First-principles data

The (11-20) surface of trigonal TiZrHfN3 (P3m1, trigonal) (6.3 Å thick film) was studied in r²SCAN, where its mean distance to the nearest neighbour equals 2.058 Å, its distance between the film's outermost nuclei equals 4.849 Å and its shortest distance between two atoms equals 1.925 Å.
The (001) surface of platinum (7.8 Å thick film) was studied in LDA, where its mean distance to the nearest neighbour equals 2.707 Å, its distance between the film's outermost nuclei equals 5.693 Å and its shortest distance between two atoms equals 2.707 Å.
The (111) surface of cuprite (cuprous oxide) (4.9 Å thick film) was studied in r²SCAN, where its mean distance to the nearest neighbour equals 1.831 Å, its distance between the film's outermost nuclei equals 3.908 Å and its shortest distance between two atoms equals 1.809 Å.
Within PBEsol, the (010) surface of orthorhombic NbTaAsP (Imm2, orthorhombic) (8.5 Å thick film) is found to have a mean distance to the nearest neighbour of 2.510 Å, a distance between the film's outermost nuclei of 7.054 Å and a shortest distance between two atoms of 2.459 Å.
The (11-20) surface of rhombohedral Ag2Na3Cl5 (R-3m, rhombohedral) (6.1 Å thick film) was studied in PBE, where its mean distance to the nearest neighbour equals 2.625 Å, its distance between the film's outermost nuclei equals 4.079 Å and its shortest distance between two atoms equals 2.495 Å.
The (11-20) surface of CsNaF2 (R-3m) (5.7 Å film) was studied in PBE, where its mean distance to the nearest neighbour equals 2.466 Å, its distance between the film's outermost nuclei equals 4.413 Å and its shortest distance between two atoms equals 2.250 Å.
Within PBEsol, the (100) surface of monoclinic CuCo (C2/m, monoclinic) (10.1 Å thick film) is found to have a mean distance to the nearest neighbour of 2.395 Å, a distance between the film's outermost nuclei of 8.242 Å and a shortest distance between two atoms of 2.343 Å.
Within PBEsol, an ultrathin sheet of Ta3Se4S2 is found to have a mean distance to the nearest neighbour of 2.510 Å, a height between the outermost atoms of 3.350 Å, a lattice constant a of 5.891 Å, a lattice constant b of 10.20 Å, a mean distance from S to its 3 nearest neighbours of 2.452 Å and a mean distance from Se to its 3 nearest neighbours of 2.589 Å.
Within PBEsol, the (100) surface of tetragonal TiZrSr2O6 (I4/m, tetragonal) (8.4 Å thick film) is found to have a mean distance to the nearest neighbour of 2.042 Å, a distance between the film's outermost nuclei of 7.627 Å and a shortest distance between two atoms of 1.765 Å.
Within PBEsol, the (10-10) surface of w-boron nitride (11.0 Å thick film) is found to have a mean distance to the nearest neighbour of 1.510 Å, a distance between the film's outermost nuclei of 9.419 Å and a shortest distance between two atoms of 1.390 Å.
The (100) surface of tetragonal NiCuBaAs2 (I-4m2, tetragonal) (4.2 Å thick film) was studied in PBE, where its mean distance to the nearest neighbour equals 2.493 Å, its distance between the film's outermost nuclei equals 4.255 Å and its shortest distance between two atoms equals 2.311 Å.
The (100) surface of tetragonal Ni2LaGe2 (I4/mmm, tetragonal) (4.2 Å thick film) was studied in PBEsol, where its mean distance to the nearest neighbour equals 2.405 Å, its distance between the film's outermost nuclei equals 2.586 Å and its shortest distance between two atoms equals 2.346 Å.